First-principles data

## As4 Si11 [F4̄3m, #216]
r²SCANh results
ΔE_f: 0.0 eV/atom

## F6 N1 O2 Sb1 [Cmmm, #65]
rev-vdW-DF2 results
ΔE_f: -1.7 eV/atom

## Y3AsN4 [R3m]
DFT (r2SCAN) results
bulk modulus K: 138 GPa

## P7 Rb2 Tl1 [P1, #1], (010) slab
r²SCAN+rVV10 results
surface energy: 0.2 J/m²

## Sc8N7 [P-3m1]
DFT (r2SCAN) results
remark: the magnetic order is undecided
net magnetic moment μ: 0.0 Bohr magnetons per atom

## Ag2 Cu2 Sn1 [P2₁/m, #11]
r²SCAN+rVV10 results
ΔE_f: 0.1 eV/atom

## Ag2 O2 Zn1 [P4₁2₁2, #92], temperature: 300
Boltzmann equation in r²SCAN results
Tr(κ_L)/3 at room temperature from DFT (r2SCAN) and the Boltzmann transport equation: 2.82 W/m-K
lattice thermal conductivity along the least conductive direction at room temperature (BTE, r2SCAN): 2.52 W/m-K
κ_ph anisotropy ratio (max/min, 300 K, r2SCAN-BTE): 1.35
average frequency-normalised phonon linewidth at room temperature (Boltzmann transport, r2SCAN): 1.90 %
wave-like tunneling fraction of the lattice thermal conductivity at room temperature from the Boltzmann transport equation with r2SCAN: 11.00 %

## La6 N9 Ru2 Ti1 [Immm, #71]
DFT (r2SCAN) results
volume: 16 Å³ per atom

## Ba1 O7 Pb1 V2 [P2₁/c, #14]
r²SCAN+rVV10 results
ρ: 5.44 g/cm^3
formation energy ΔE_cp relative to the most competing phases: -4 meV per atom
E_coh per atom: 5.86 eV/atom

## CaGe2 [I41/amd], (101) surface
DFT-PBEsol results
vacuum work function: 3.0 eV

## Sn3TeS6 [C2]
r²SCAN+rVV10 results
ΔE_f: -0.4 eV/atom

## Be1 Ru4 Si1 Ti2 [I4₁/amd, #141]
DFT (r2SCAN) results
ρ: 8.57 g/cm^3
formation energy ΔE_cp relative to the most competing phases: 94 meV per atom
E_coh per atom: 6.06 eV/atom
D(E_F): 0.81 per eV per atom

## Al1 Mo1 O3 [R3c, #161], temperature: 300
Boltzmann equation in r²SCAN+U results
mean relative phonon linewidth at room temperature (BTE, r2SCAN+U): 1.32 %
relative contribution of phonon coherences to the lattice thermal conductivity at room temperature (BTE, r2SCAN+U): 2.44 %

## ScMo2O6N [Pa-3]
DFT (r2SCAN) results
bulk modulus K: 56 GPa

## C₂₀H₅₆Br [Pm, #6], wavelength: 633, thickness: 10
r²SCAN, for the best-conducting or the mean polarisation results
E_pl of the lowest plasmon mode (best-conducting or average polarization): 2.40 eV

## Mg3WO2(OH)2S2 [P3m1]
DD-r²SCANH with spin-orbit coupling results
calculated band gap: 1.6 eV

## Cu1 La1 O1 P1 [P4/nmm, #129]
r²SCAN+rVV10, for the best-conducting or the mean polarisation results
E_pl of the lowest plasmon mode (best-conducting or average polarization): 1.45 eV

## Bi8 Cu1 Rh9 Sn2 Zr10 [P4̄, #81]
DFT (r2SCAN) results
bulk modulus K: 130 GPa

## Ba1 Cs1 Sb1 [P6₃/mmc, #194]
DFT (r2SCAN) results
calculated band gap: 0.9 eV

## Ba1 In2 O12 P3 Rb1 [P2₁3, #198]
hybrid DFT (HSE06) results
calculated band gap: 5.6 eV

## Mg1 O1 Y3 [Pm3̄m, #221]
r²SCAN with the coupling to phonons results
r2SCAN electronic specific heat coefficient γ, including any spin-orbit correction: 6.21 mJ/(mol K²)

## rock-salt ScAs [Fm-3m]
DFT (r2SCAN) results
ρ: 4.85 g/cm^3
formation energy ΔE_cp relative to the most competing phases: -408 meV per atom
E_coh per atom: 5.04 eV/atom
D(E_F): 0.11 per eV per atom
experiment: cohesive energy = 227 kcal/mol, or 4.92 eV per atom (six-coordinate structure)

## Ru6 Th1 Y2 [R3̄m, #166]
DFT (r2SCAN) results
remark: the magnetic order is undecided
maximum local magnetic moment: 0.40 Bohr magnetons
magnetisation μ_0M: 0.02 T
abs(P(E_F)): 1 %
energy change from FM to the most stable non-FM ordering: -2 meV per magnetic atom

## F4 S1 [Fdd2, #43]
hybrid DFT (HSE06) results
calculated E_g^dir: 6.44 eV

## Fe1 H6 Li4 [R3̄c, #167]
r²SCAN+rVV10 results
bulk modulus K: 38 GPa

## Cu2 Li1 S4 V1 [P4̄2m, #111]
hybrid DFT (HSE06) results
volume: 22 Å³ per atom

## Mg9Ni16O32 [R3]
r²SCAN+U results
net magnetic moment μ: 0.1 Bohr magnetons per atom

## Ca2 Cr1 Hf4 O24 Si3 V2 [C2, #5]
hybrid DFT (HSE06) results
calculated band gap: 2.9 eV

## N1 O3 Y3 [R3̄m, #166]
hybrid DFT (HSE06) results
calculated band gap: 3.3 eV

## Ge1 Pt1 Te1 [P2₁3, #198]
Boltzmann transport at a constant relaxation time (r²SCAN's bands fitted to HSE06's, with spin-orbit coupling) results
N_v*K* (p = 10²¹ cm⁻³, T = 600 K): 9.3

## F1 Ni2 O4 V1 [P2₁/c, #14]
r²SCAN+U results
shear modulus G: 41 GPa

## Nb2 Te6 Ti1 [P3̄1m, #162]
r²SCAN+rVV10 results
ΔE_f: -0.6 eV/atom